First-principles data

When a suspended (100)-oriented film, 0.63 nm in thickness, of molybdenum (Im3̄m, cubic) (4 atomic layers, with 10.1 Cl atoms/nm² adsorbed in an ordered layer on the top face, 300 K, current along [011]) is calculated with r2SCAN (remark: not checked against measurements; the adsorbed atoms are so close that they probably repel and overlap; for the clean film: magnetic here, unlike the bulk, perhaps spuriously; for the clean film: functionals differ widely on its moments), the G_bal/G_bal,clean along the same crystal direction is 0.593.
We ran ωB97M-V//ωB97X-D3(BJ) on gaseous SiCl(SMe2) (name: chloro(dimethyl sulfide)silicon) (remark: not checked against measurements; a ground state's spin is unsure) and found that its AEA is 0.64 eV.
We ran HSE06 ΔSCF on r2SCAN+rVV10 geometries on a Cl atom (bonded to In, and to Al of the surface) of intact adsorbed InCl3 on amorphous Al₂O₃ surface with OH at an areal density of 7.2 nm⁻² (coverage 0.90 per nm²) (remark: not checked against measurements; one small patch, and a learned potential made the glass; the surface is metastable, as it has a lower form; a bond of the surface opens) and found that its Cl 2p3/2 XPS chemical shift referenced to the Cl atom bonded to In in the free InCl₃ molecule is -2.33 eV.
We ran r2SCAN on polar orthorhombic (Pca21) Hf0.5Zr0.5O2 with Ba on 6.25% of the cation sites and compensating vacancies on 3.12% of the O sites ((001) film at -2% biaxial strain, one quasi-random Hf15Zr15Ba2O62 cell, single domain, axis 1 the long one and 3 along the polarization as counted from fluorite) (remark: not checked against measurements) and found that its elastic constant C44 is 89 GPa, its elastic constant C55 is 86 GPa and its elastic constant C66 is 118 GPa.
We ran PBE0-D3(BJ)//ωB97X-D3(BJ) on the product complex of the gas-phase abstraction TiI4 + H → TiI3 + HI (doublet) (remark: not checked against measurements) and found that its ΔH_298 with respect to the isolated reactants is -104.6 kJ/mol.
We ran LAK on r2SCAN geometries on an In atom (bonded to 5 O; 3.45 Å from the defect) at an O vacancy holding one H (charge -1; as H on metal; the missing O was bonded to 1 In and 2 Ga; nearest metals Ga at 1.9 Å, Ga at 2.0 Å, In at 2.2 Å, In at 3.1 Å and Ga at 3.2 Å) in amorphous In-Ga-O with In:Ga = 1:1 (remark: such values missed their lab check, which had only other elements; a learned potential made the glass; it may ionize in a larger cell; metals trap two of the electrons, and in HSE06 such forms are almost never as stable as charge +1) and found that its ¹¹⁵In quadrupolar coupling constant C_Q is -253 MHz.
We ran r2SCAN+rVV10 on the reaction Ta(NMe2)5 → Ta(NMe2)4* + NMe2* (Ta(NMe2)5 = pentakis(dimethylamido)tantalum) at a full inhibitor layer of acetylacetone (enol) (bound by Hacac → C5H7O2* + ½ H2; 2.7 per nm²), less one molecule per cell, on clean Cu(111) (1.48 nm² cell) (remark: an unconfirmed saddle; the inhibitors move aside, over an unknown barrier) and found that its TS bond length of the reacting Ta–N pair is 3.01 angstrom, its TS bond length of the reacting Ta–Cu pair is 3.06 angstrom and its TS bond length of the reacting N–Cu pair is 2.00 angstrom.
We ran RPBE on r2SCAN geometries on substitutional cobalt in osmium (P6₃/mmc, hexagonal) and found that its Co magnetic moment is 0.0 Bohr magnetons.
We ran PBEsol on the band of the antisymmetric Si-H stretch of SiH3 bonded to Si (one mode per cell) at the reacting site after the step Si2H6(g) → Si2H5* + H* (at neighbouring atoms of two dimers in one row (bare Ge and bare Ge)) on pristine Ge(001)(2×1) (2.6 nm² cell) (remark: the product may have lower forms) and found that its ω_harm is 2147 cm-1.
We ran PBEsol ΔSCF on r2SCAN+rVV10 geometries on a Cl atom (in ClMoO2; bonded to Mo, and to W of the surface) of reacted MoO2Cl2 (split into ClMoO2 (on W) and Cl (on W)) on bare W(110) (coverage 0.88 per nm²) (remark: not checked against measurements; other products may be lower) and found that its ΔEB(Cl 2p3/2) relative to Mo-bonded Cl in MoO₂Cl₂ gas with the surface's pre-adsorption work function added is -2.71 eV.
When the reaction Ti(N(CH3)2)2Cl2(g) + 5/4 Al(CH3)3(g) → TiAl(s) + 1/4 Al(CH3)Cl2(g) + 2 CH3NCH2(g) + 3/2 CH3Cl(g) + 2 CH4(g) is calculated with CCSD(T) with measured sublimation enthalpies and rev-vdW-DF2's formation energy of the solid, the enthalpy change of the reaction at 298 K is 3.53 eV.
When an ordered alloy with aluminum at a site fraction x = 1/4 on the gallium sublattice of gallium arsenide (F4̄3m, cubic) (neutral Ga3AlAs4 cell of symmetry P-43m, in shear on (111) along [11-2], other stresses relaxed) is calculated with RPBE, the Cauchy shear stress at 1.4% shear strain is 0.45 GPa, the Cauchy shear stress at 3.5% shear strain is 1.09 GPa, the Cauchy shear stress at 7% shear strain is 2.06 GPa, the Cauchy shear stress at 10.5% shear strain is 2.89 GPa, the Cauchy shear stress at 14% shear strain is 3.59 GPa and the Cauchy shear stress at 17.5% shear strain is 4.18 GPa.
We ran HSE06-D3(BJ)//r2SCAN+rVV10 with a ωB97M-V cluster correction on the etch step (*Si)3Si• + ClF3(g) → (*Si)3SiF + ClF2(g) (the dangling bond taking F from ClF3) on H-terminated Si(111) (one H per surface Si atom) (1.15 nm² cell) (remark: not checked against measurements; other bonds change too) and found that its reaction energy from separated reactants to separated products is -3.77 eV and its reaction energy from separated reactants to adsorbed products is -3.51 eV.
When the 30° 1/3⟨1-100⟩ partial dislocation on the basal plane in aluminum nitride (P6₃mc, hexagonal) (Burgers vector 1/3⟨1-100⟩, line along ⟨11-20⟩, glide plane (0001), core structure: shuffle set, without the glide set's core column, dipole array with cores 14 Å apart) is calculated with HSE06 on r2SCAN geometries (remark: the same calculation in r2SCAN missed its lab check), the ΔE_core per unit dislocation length, referenced to the structure most stable in r2SCAN, averaged over the Al-core and N-core dislocations is 0.739 eV/Å.
We ran rev-vdW-DF2 on CH₃NHCH₂* → CH₃NHCH* + H* on the Si-terminated CoSi₂(111) surface and found that its r(C···H) of the scissile bond in the transition structure is 1.57 angstrom, its rigid-slab imaginary frequency at the first-order saddle point, given as a positive number is 653 cm-1, its q_ads(TS), net Bader charge is -0.52 e and its ΔZPE‡ (forward) is -0.18 eV.
We ran a mean-field microkinetic model on RPBE//rev-vdW-DF2 (worse than guessing on published processes) on thermal ALD of NiAl on Al/Ni-terminated NiAl(110) from NiCp(NO), then AlI3, then H2 (doses: 10 Pa for 2 s then 100 Pa for 10 s then 100 Pa for 10 s, with 5 s purges) (remark: this model missed its lab check; the model has no sink for the precursor's carbon, so any that stays limits growth; saturation is unsure, as dense layers rebuild the surface; no growth of NiAl; that may be false, as this functional puts deposition too far uphill) and found that its net Al growth per cycle at 100 °C is 0.00 atoms/nm², its net Ni growth per cycle at 100 °C is 0.00 atoms/nm², its net Al growth per cycle at 200 °C is 0.00 atoms/nm², its net Ni growth per cycle at 200 °C is 0.00 atoms/nm², its net Al growth per cycle at 300 °C is 0.00 atoms/nm² and its net Ni growth per cycle at 300 °C is 0.00 atoms/nm².
When the surface reaction CH₃CHNC(CH₃)NC(CH₂)CH₃* → CH₃C(CH₂)NC(CH₃)NCCH₃* + H* on the Ni-terminated δ-Ni₂Si(100) surface (axes b < a < c) is calculated with r2SCAN+rVV10//rev-vdW-DF2 (remark: not checked against measurements), the surface reaction energy ΔE, each adsorbate in its own cell is 0.49 eV.
We ran RPBE on Si segregant at the coincidence interface between Ir(111) and β-Si₃N₄(0001) (one solute atom per 1.60 nm², matched at 25:3 surface cells, rotated by 30°, Si3N4 strained by 3.2% and 3.2%) (remark: the same calculation in r2SCAN missed its lab check; an idealized interface, with no sites tried inside the Si3N4; includes a transfer of charge that parted faces wouldn't have) and found that its change in ideal work of separation per segregant atom, Rice-Wang thermodynamic model, segregant on the Si₃N₄ fracture surface (negative if embrittling) is 1.54 eV.
When a single WSe₂ sheet on a polar monolayer Ga₂Se₃ substrate of the α-In₂Se₃ structure type (2×2 on √3×√3 cells, rotated by 30°, the polar layer strained to fit) is calculated with r2SCAN+rVV10 (remark: not checked against measurements), the biaxial strain of the α-In2Se3-type Ga2Se3 layer is 1 % and the biaxial strain in the WSe₂ layer is 0.00 %.
When wurtzite Al₀.₇₅Sc₀.₂₅N doped with 2.08% La on the cation sites (stress-free, one quasi-random Al35Sc12LaN48 cell, single domain) is calculated with HSE06 (remark: not checked against measurements), the elastic constant C11 is 319 GPa, the elastic constant C12 is 144 GPa, the elastic constant C13 is 127 GPa, the elastic constant C33 is 248 GPa and the elastic constant C44 is 100 GPa.
We ran DD-PBE0 on O_i in a-In-Ga-O (In:Ga = 3:1) (at a site where it rests at charge 0 as a peroxide ion, with O bonded to In at 2.12 Å, In at 2.13 Å, In at 2.63 Å, and O bonded to In at 2.16 Å, In at 2.41 Å, In at 2.54 Å) (remark: a learned potential made the glass; not checked against measurements, and a related check on crystals missed; one site in one model) and found that its (2-/0) defect level below the bottom of the conduction band is 0.84 eV and its (2-/0) defect level above the top of the valence band is 2.11 eV.
When the reaction Br(g) → Br(surface) on initially unpassivated aluminum (110) surface with bromine adsorbed to an areal density of 6.7 atoms/nm² (0.90 nm² cell) is calculated with rev-vdW-DF2//r2SCAN+rVV10 (remark: r2SCAN+rVV10 missed its lab check), the coverage-averaged reaction energy, 0 → this coverage is -3.20 eV.
We ran r2SCAN+rVV10//rev-vdW-DF2 on AlH(CH3) adsorbed on Al-terminated Al3Ti(110) (remark: the same calculation in rev-vdW-DF2 missed its lab check) and found that its E_f relative to Al(s) and CH₄(g) is -0.22 eV.
When S-site As in free-standing 1T-HfS₂ single layer is calculated with r2SCAN+rVV10 (remark: such values missed their lab check), the (-/0) defect level above the top of the valence band is 0.60 eV, the (-/0) defect level below the bottom of the conduction band is 1.02 eV and the vacuum-referenced (0/-1) charge transition level is -6.10 eV.
We ran LAK on r2SCAN geometries on an O atom (bonded to 2 Ga and 2 Zn at 1.87 to 2.11 Å) in amorphous InGaZnO4 (cooled at 3 K/ps) (defect-free, quenched sample 1) (remark: such values missed their lab check; a learned potential made the glass) and found that its C_Q (e²qQ/h) of ¹⁷O is 4.68 MHz.
When the (100) surface of vanadium trialuminide (I4/mmm, tetragonal) (axes: 3.8 × 3.8 × 8.3 Å) is calculated with optB88-vdW//rev-vdW-DF2 (remark: not checked against measurements), the surface formation energy is 1.92 J m⁻².
We ran ωB97M(2)//PBE0-D3(BJ) on the gas-phase reaction Zn(OH) → Zn + OH (remark: not checked against measurements) and found that its bond dissociation enthalpy, ΔH_298 is 184.2 kJ/mol.
We ran TASK on r2SCAN+rVV10 geometries on a T-phase (P4mm) PbTiO₃ (001) layer between two grounded Pt (001) contacts (17 cation planes thick, ending in PbO, fcc Pt strained to fit the film, single domain, with Ba in place of all the outermost cations at its top interface, polarized toward the top interface) (remark: not checked against measurements; carriers spilled into the film in r2SCAN+rVV10, so barriers and fields reflect a pinned band edge, not the interface) and found that its change in conduction band offset at the top electrode relative to the stoichiometric interface is -1.09 eV.
We ran transition-state theory on PBE0-D3(BJ) with Lindemann falloff on the gas-phase reaction Mo((CH3)3CN)2Cl2 → Mo((CH3)3CN)(NH)Cl2 + CH3C(CH2)CH3 (remark: the same calculation in ωB97M-V missed its lab check on main-group rates) and found that its log10 of the rate constant in s⁻¹ at 300 °C in 100 Pa of N₂ is -7.5.
When the reaction Si3H8* → SiH3SiH2* + SiH3* on Mo/Si-terminated tetragonal MoSi2(110) is calculated with optB88-vdW//rev-vdW-DF2 (remark: the same calculation in rev-vdW-DF2 missed its lab check; an adsorbate has partly split; it probably has a faster way to split), the activation energy (Ea) relative to the adsorbed reactant state is 0.07 eV.
We ran r2SCAN+rVV10 on a nonpolar o-phase (Pbcn) Hf₀.₅Zr₀.₅O₂ (111) film with 3 layers of metal ions and vacuum on both sides (indexed on a 4.9 × 5.7 × 5.2 Å cell, Hf and Zr in alternate planes, bare) (remark: not checked against measurements; it may have no barrier to the lower form; only metastable; the k-mesh can miss a band edge) and found that its ionization energy of the surface with the higher vacuum level is 7.05 eV, its E_vac − E_VBM at the surface with the lower E_vac is 6.96 eV, its electron affinity of the surface with the higher vacuum level is 2.72 eV, its electron affinity (E_vac − EC), lower-E_vac surface is 2.63 eV and its theoretical band gap (counting any surface states) is 4.32 eV.
When indium- and phosphorus-doped TiO₂ anatase (1 In and 1 P in place of titanium in 8 formula units) (lowest arrangement found, stress-free, space group Cm, the ideal anatase cell's axes a ≤ b) is calculated with LDA (remark: the same calculation in r2SCAN+rVV10 missed its lab check), the ω_soft (E ∥ a) is 177 cm-1, the soft phonon frequency for polarization along b is 300 cm-1, the soft TO mode frequency for E ∥ c is 241 cm-1, the soft-mode fraction of the ionic dielectric constant along a is 0.14, the soft-mode share of the b-axis lattice permittivity is 0.22 and the soft-mode dielectric strength normalised to the sum over all polar phonons (E ∥ c) is 0.28.